First-principles data

crystal; case; theory; remark; min. d(Cl–Y), adsorbate Cl to surface Y [angstrom]; min. d(Al–O), adsorbate Al to surface O [angstrom]; largest-magnitude change in Al-Cl bond length on adsorption (signed) [angstrom]; largest-magnitude change in Al-C bond length on adsorption (signed) [angstrom]
AlMe2Cl adsorbed on bare bixbyite Y2O3(111); coverage 0.52 per nm², intact; r²SCAN+rVV10; partly dissociated, with a bond stretched by over 18%; 2.88; 1.77; 0.441; 0.016